Simulation summary

With r²SCAN+rVV10, we obtain for hydroxylated anatase TiO2 (001) surface, terminal OH density 4.7 nm⁻², following replacement of 4.7 OH nm⁻² by Cl (cell area 1.28 nm²) a shift of the vacuum level from the unmodified surface (against the potential deep in the slab) of 0.70 eV.
Calculations on Ga on Ag's site at the coherent twin boundary on (111) in Ag in Fm-3m (relative to its site in the bulk) with RPBE on rescaled r²SCAN geometries (VASP) (remark: not checked against measurements) yield a site energy (0.0 Å from the fault's middle, in hexagonal stacking) of -0.015 eV and a site energy (2.4 Å from the fault's middle, in cubic stacking) of 0.000 eV.
Calculations on aluminum incorporated on the lead sublattice in orthorhombic perovskite lead zirconate in Pbam (4h lattice site, 8-fold coordinated by oxygen, mean distance 2.73 Å, best-case growth for forming this defect, aluminum chemical potential at -4.53 eV and lead at 0 eV with respect to their elemental values) with r²SCAN with HSE06 band edges (remark: not checked against measurements) yield a formation energy with Fermi level at valence band top (charge -1) of 6.71 eV.
With DFT (r2SCAN), we obtain for an In atom (bonded to 5 O; 3.90 Å from the defect) at an O vacancy holding two H (charge 0; as one H on metal and a hydroxyl; the missing O was bonded to 2 In and 1 Ga; nearest metals Ga at 1.9 Å, In at 2.3 Å, In at 2.5 Å, Zn at 3.2 Å and Zn at 3.8 Å) in a-In–Ga–Zn–O with cation ratio In:Ga:Zn = 5:1:6 (remark: such values missed their lab check, which had only other elements; a learned potential made the glass; it may ionize in a larger cell; the sign means little, as η is near 1) a quadrupole coupling C_Q of ¹¹⁵In of -400 MHz and a field-gradient asymmetry η of 0.99.